YbPo [#225]
functional: HSE06
computed least direct gap: 1.70 eV
computed band gap with spin-orbit coupling: 0.45 eV
computed least direct gap with spin-orbit coupling: 1.03 eV

RuO2 [P42/mnm]
functional: HSE06
computed least direct gap: 0.65 eV